Computed values

zinc oxide (ZnO), Pd replacing Zn, charge +2, spin 1, about C3v symmetry, nucleus: Zn with 4 O at 1.92 to 2.06 Å, 3.02 Å from the atom with the most spin, mean of 3 alike by r2SCAN on HSE06 geometries → C_Q(⁶⁷Zn) 28.8 MHz, N↑ − N↓ in the atom's Voronoi cell 0.000 electrons